Computed values

When LuIr3Ga2(21-31) (P6/mmm) is calculated with PBEsol, the work function φ is 4.57 eV.

We ran r²SCAN on ZrTa2C2(010) (Immm) and found that its work function φ is 3.81 eV.

When Ti3P(301) (Pnma) is calculated with PBEsol, the work function φ is 3.69 eV.

We ran r²SCAN on NbW9(10-11) (R-3m) and found that its work function φ is 4.00 eV.

When ZrNi2Be3(221) (Cmmm) (spin polarisation off) is calculated with r²SCAN, the work function φ is 4.26 eV.

When Er2RuIr(110) (P4/mmm) is calculated with r²SCAN, the work function φ is 3.87 eV.

We ran r²SCAN on L10 CoNi(100) and found that its work function φ is 4.54 eV.

When HoCoNi2Be2(221) (Cmmm) is calculated with r²SCAN, the work function φ is 3.96 eV.

When TaNiB(20-21) (P-62m) (spin polarisation off) is calculated with r²SCAN, the work function φ is 4.42 eV.

We ran r²SCAN on Tc4N(112) (C2/m) and found that its work function φ is 4.91 eV.

We ran r²SCAN on the (001) surface of T2-Ta5SiB2 (I4/mcm) and found that its work function φ is 4.57 eV.